When HfZrSi3Ge (Cm) is calculated with r²SCAN, the average distance from the Zr site to its 10 nearest neighbors is 2.830 Å.

We ran r²SCAN on TiZrMoSi6 (No. 3) and found that its average distance from the Zr site to its 10 nearest neighbors is 2.729 Å.